First-principles data

Ti4RuAlN2 (P-6m2, hexagonal), Sb replacing Ru, site fraction 1/4 | r2SCAN meta-GGA | mean density of states in a window of roughly ±0.4 eV centred on EF 0.491 states/eV per atom
TaMo3Se8 (Pm, monoclinic) | GFN1-xTB (tight binding) | Hill shear modulus 26.68 GPa | Young's modulus E in the Hill approximation 68.17 GPa | Poisson's ratio (Voigt–Reuss–Hill average) 0.278